formula  system  method  remark  result
amorphous Ga2O3 (a-Ga2O3)  O atom (bonded to 3 Ga; 3.56 Å from the defect) at interstitial H (charge +1; as a hydroxyl; nearest metals Ga at 2.3 Å, Ga at 2.6 Å, Ga at 2.7 Å, Ga at 2.7 Å and Ga at 2.9 Å)  LAK on r²SCAN geometries  such values missed their lab check; a learned potential made the glass  C_Q (e²qQ/h) of ¹⁷O 4.12 MHz
a-Ga-Zn-O (cation ratio Ga:Zn = 5:1)  O atom (of a hydroxyl; neighbours Ga at 2.01 Å (which has 5 O), Ga at 2.11 Å (5 O), Zn at 2.19 Å (4 O); H at 0.967 Å; 0.97 Å from the defect) at interstitial H (charge -1; as a hydroxyl; nearest metals Ga at 2.5 Å, Zn at 2.6 Å, Ga at 2.7 Å, Zn at 2.8 Å and Ga at 3.0 Å)  DFT (r2SCAN)  such values missed their lab check; a learned potential made the glass; metals trap two of the electrons  C_Q (e²qQ/h) of ¹⁷O -6.37 MHz; EFG tensor asymmetry 0.29
a-In-Zn-O (cation ratio In:Zn = 1:3)  O atom (bonded to 2 In and 2 Zn; 3.93 Å from the defect) at interstitial H (charge +1; as a hydroxyl; nearest metals Zn at 2.4 Å, Zn at 2.4 Å, Zn at 2.6 Å, In at 2.6 Å and In at 2.9 Å)  HSE06 on r²SCAN geometries  such values missed their lab check; a learned potential made the glass  C_Q (e²qQ/h) of ¹⁷O 2.46 MHz
amorphous InGaZnO4 (a-InGaZnO4)  O atom (bonded to 3 In and 1 Zn; 3.96 Å from the defect) at interstitial H (charge +1; as a hydroxyl; nearest metals Ga at 2.6 Å, In at 2.7 Å, In at 2.7 Å, Ga at 3.0 Å and Zn at 3.4 Å)  DFT (r2SCAN)  such values missed their lab check; a learned potential made the glass; includes a lasting rearrangement of the glass; the sign means little, as η is near 1  C_Q (e²qQ/h) of ¹⁷O -2.39 MHz; EFG tensor asymmetry 0.99